Calculated properties

An O atom (bonded to 1 Ga and 2 Zn at 1.81 to 1.95 Å) in amorphous gallium-zinc oxide (1:1 Ga:Zn) (pristine, quenched model 3) was studied in r²SCAN with semicore states (remark: such values missed their lab check; a learned potential made the glass), where its electric quadrupole coupling constant C_Q of the O-17 nucleus equals 4.84 MHz.
Within DFT (PBEsol), Al segregated to the coincidence interface between W(001) and TiN(001) (1 solute per 0.80 nm², 8:9 surface unit cell match, twist angle 45°, TiN strain -0.2% and -0.2%) (remark: the same calculation in r2SCAN missed its lab check; an idealized interface, with no sites tried inside the TiN) is found to have a ΔW_sep per solute atom (Rice-Wang), solute on the W fracture surface, negative for embrittlement of -1.25 eV.
Within harmonic transition-state theory on RPBE//rev-vdW-DF2, the reaction SiH3Cl* → SiH2Cl* + H* on Si-terminated tetragonal MoSi2(112) precovered with 8.1 Cl per nm² (1.24 nm² cell) (remark: the layer has a lower arrangement that the search missed; the surface itself rearranges; the layer rearranges into a higher form than its reference, and a lower one may exist; may include a further rebuilding of the surface) is found to have a log10 γ (reaction probability per gas-phase collision with the surface, no blocking by the layer, 300 °C) of -26.2.
Within RPBE//rev-vdW-DF2, bond scission in Al(CH3)3* to give Al(CH3)2* and CH3* on Al-terminated Al3Ta(110) with a pre-existing Br adlayer of 7.2 atoms per nm² (lateral cell area: 1.4 nm²) (remark: the surface itself rearranges; the layer rearranges into a lower form than its reference; the layer has a lower arrangement that the search missed; counts from the reactant's rearranged layer; may include a further rebuilding of the surface; the reactant is unbound in this method, so this means little) is found to have an E_TS − E_IS, with the adsorbed reactant as initial state of 0.46 eV.
Within RPBE on rescaled rev-vdW-DF2 geometries, an interstitial hydrogen impurity just beneath the (111) face of molybdenum (9.7 H/nm² adlayer (5 per cell), weakest-bound atom placed in its most stable position at most 2.15 Å beneath the surface, all others adsorbed) (remark: the same calculation in rev-vdW-DF2 missed its lab check on pure metals) is found to have an energy referenced to hydrogen adsorbed on the surface of 0.92 eV.
Cl on O's site in Cu2O (Pn-3m) (net spin 1 μB at charge 0 and 0 μB at charge -1, in a metastable form at charge 0) was studied in DD-r²SCAN (remark: it has rearranged away from the named sites; one charge is never the lowest (negative U); such values missed their lab check), where its Franck–Condon energy E_FC in final charge state 0, from the ground-state geometry of initial charge state -1 equals 0.22 eV, its S (q = 0, from the q = -1 geometry) equals 25, its ħω_eff, charge state q = 0, along the 0/-1 configuration coordinate equals 7 meV, its Franck–Condon energy E_FC in final charge state -1, from the ground-state geometry of initial charge state 0 equals 0.18 eV, its S (q = -1, from the q = 0 geometry) equals 26 and its ħω_eff, charge state q = -1, along the 0/-1 configuration coordinate equals 6 meV.
Within CCSD(T) with a fixed core hole on r²SCAN+rVV10 geometries, an N atom (bonded to N and O) of gaseous nitrous oxide (N2O) (free molecule) (remark: less sure, as its T1 diagnostic is high) is found to have a N 1s core-level shift with respect to N bound to 3 H atoms in gaseous NH3 of 7.15 eV.
Within HSE06 hybrid DFT, a carbon–scandium defect pair (C_{O}–Sc_{Zr}) in monoclinic zirconium oxide (lowest-energy structure taken separately for each charge) (remark: the pair may not be bound; not checked against measurements) is found to have a lowest principal value of the force dipole tensor at defect charge q = -3, Fermi level at the top of the valence band (positive when it dilates the crystal) of 3.2 eV, a P_2 (principal elastic dipole components ordered P_1 ≤ P_2 ≤ P_3, positive = expansive), q = -3, E_F = E_VBM of 7.5 eV and a P_max(q = -3, E_F = E_VBM), largest eigenvalue of the elastic dipole tensor (positive = expansion) of 19.3 eV.